DFT results

Compound	Symmetry	System	Functional	Remark	Result	expt.
rhombohedral NaIBr₆	No. 148	-	GGA-PBEsol	doubtful	D_calc 4.080 g cm⁻³; a-axis length 6.821 Å	-
orthorhombic V-Ni-Ir-Pt compound VNiIrPt	No. 47	-	AM05	-	formation enthalpy -0.38 eV atom⁻¹	-
tetragonal La₃FeGe (lanthanum iron germanide)	No. 99	-	HSE	-	volume 27.5 Å³/atom	-
trigonal Pb₃Hf₂TiO₉ (lead hafnium titanium oxide)	No. 156	-	HSE	-	a-axis length 5.755 Å; lattice constant c 7.159 Å; D_calc 9.466 g cm⁻³; avg. NN distance rNN 2.068 Å	-
tetragonal Ca-La-Pd compound CaLaPd	No. 107	-	HSE	-	calculated energy band gap 0.00 eV	-
tetragonal Ag₂CdPbTe₄ (silver cadmium lead telluride)	No. 121	-	SevenNet-l3i5 (machine-learned potential)	-	lowest Γ-point phonon frequency excluding acoustic modes (imaginary reported as negative) 26.98 cm^-1	-
tetragonal MgYLa₂O (magnesium yttrium lanthanum oxide)	No. 123	-	vdW-DF-cx	-	N(E) within ~0.2 eV of EF 0.846 states/eV per atom	-
cubic Mg₆GeO₈	No. 225	-	r2SCAN+D3(BJ)-ATM	-	formation enthalpy -2.82 eV atom⁻¹	-
hexagonal Sc-Rh-Ga compound ScRhGa	No. 187	-	HSE	-	N(E) within ~0.2 eV of EF 0.403 states/eV per atom; Fermi-surface average of vF 6.090 10⁵ m/s; modulus of rigidity (Hill average) 40.58 GPa; VRH Young's modulus 110.4 GPa; elastic stiffness constant C11 238.2 GPa; elastic stiffness constant C12 170.7 GPa	-
tetragonal Mo-Ir-Al compound Mo₆IrAl	No. 123	-	PET-MAD-S 1.6 (machine-learned potential)	-	elastic stiffness constant C44 93.31 GPa; Poisson's ratio (Hill) 0.346; polycrystalline P-wave velocity 5.221 km s⁻¹; polycrystalline shear wave velocity 2.532 km s⁻¹; θD from elastic constants 341.9 K	-
BaSrPdGa	R3m	-	HSE	-	θD from elastic constants 94.01 K	-
monoclinic Rb₂LaBiS₄ (rubidium lanthanum bismuth sulfide)	No. 10	-	r2SCAN0	-	calculated direct band gap 3.739 eV	-
monoclinic Al₄Ga₄P₃As₄Sb	No. 6	-	GW (G0W0 from r2SCAN)	-	calculated energy band gap 1.47 eV	-
monoclinic CuNiGe₃O₈	No. 8	-	PET-OMat-S (machine-learned potential)	-	modulus of rigidity (Hill average) 67.38 GPa; VRH Young's modulus 173.9 GPa; highest Γ-point phonon frequency of the simulation cell 698.8 cm^-1; ΔH_mix relative to Ni₂Ge₃O₈ (C2/m) and Cu₂Ge₃O₈ (C2/m) 1.914 meV per atom; Poisson's ratio (Hill) 0.290; polycrystalline P-wave velocity 6.392 km s⁻¹	-
rhombohedral RbLi₂Sb (rubidium lithium antimonide)	No. 166	-	MACE-MPA-0+D3(BJ) (machine-learned potential)	without LO-TO splitting	highest Γ-point phonon frequency 400 cm^-1	-
KB2SbO6	R-3	-	SevenNet-l3i5 (machine-learned potential)	-	formation enthalpy -2.05 eV atom⁻¹	-
trigonal Rh₂AlSi₂ (rhodium aluminum silicide)	No. 164	-	MACE-MPA-0 (machine-learned potential)	-	volume 14.8 Å³/atom	-
triclinic W-Mo compound WMo₂	No. 2	-	HSE	-	volume 15.5 Å³/atom	-
tetragonal La-Ni-Zn-Ga compound LaNiZnGa₂	No. 119	-	GGA-PBEsol	-	formation enthalpy -0.50 eV atom⁻¹	-
Pt7Ni2	P-31m	+2.4% biaxial strain in the (11-20) plane, other dimensions held	HSE12s	-	calculated energy band gap 0.00 eV	-
trigonal Ba₂TiMnSe₆ (barium titanium manganese selenide)	No. 164	+2.25% (0001) biaxial strain	SCAN	not the ground state	magnetic moment 0.30 μ_B/atom	-
IrCu2Al4	Cmmm	-	r²SCAN	-	N(E) within ~0.2 eV of EF 0.228 states/eV per atom; modulus of rigidity (Hill average) 96.64 GPa; VRH Young's modulus 239.0 GPa; Poisson's ratio (Hill) 0.236; polycrystalline P-wave velocity 6.291 km s⁻¹; polycrystalline shear wave velocity 3.696 km s⁻¹	-
PbTiO3	P21/m	-	r²SCAN	-	a-axis length 6.200 Å; lattice constant b 3.840 Å; lattice constant c 6.677 Å; D_calc 6.589 g cm⁻³; avg. NN distance rNN 1.915 Å; conventional unit cell angle β 106.1 °	PbTiO3 (P4mm): density = 7.9 g/cm³ (single crystal)
tetragonal Mg-Pt-Cu compound MgPtCu₂	No. 123	-	r²SCAN	-	a-axis length 3.768 Å; lattice constant c 3.816 Å; D_calc 10.62 g cm⁻³; avg. NN distance rNN 2.664 Å; average nearest-neighbor distance around Pt (CN = 12) 2.676 Å	-